Computed values

r2SCAN on HSE06 geometries gives the point defect In(Zr) in baddeleyite (ZrO2) (charge 0, spin 1/2, about C1 symmetry, nucleus: O with 3 Zr at 2.18 to 2.30 Å and 1 In at 2.20 Å, 2.63 Å from the atom with the most spin) (remark: a lower, rearranged state exists) a ¹⁷O quadrupolar coupling constant C_Q of -1.42 MHz and a Voronoi atomic spin population ρ of 0.025 electrons.
r2SCAN on HSE06 geometries gives the Si(Hf)-La(Hf) associate in ferroelectric orthorhombic HfO2 (charge 0, spin 1/2, about C1 symmetry, nucleus: O with 1 Si at 1.70 Å, 1 Hf at 2.23 Å and 1 La at 2.59 Å, 2.09 Å from the atom with the most spin) (remark: a lower, rearranged state exists; the electron may be partly the host's own) a ¹⁷O quadrupolar coupling constant C_Q of 6.12 MHz and a Voronoi atomic spin population ρ of 0.309 electrons.
r2SCAN on HSE06 geometries gives the F(O)-Cl(O) associate in alpha-Al2O3 in R-3c (charge +1, spin 1/2, about C1 symmetry, nucleus: O with 4 Al at 1.85 to 1.98 Å, 1.85 Å from the atom with the most spin) (remark: this charge is never the stable one) a ¹⁷O quadrupolar coupling constant C_Q of 2.61 MHz and a Voronoi atomic spin population ρ of 0.030 electrons.